Calculated properties

[r²SCAN+rVV10] Ca2Mn3ReO16 (Cm): atomic volume = 14.4 Å^3/atom
[r2SCAN] Pd3Cu2In (Cmmm), (0 1 0) surface, t_film = 12.3 Å: WF = 4.54 eV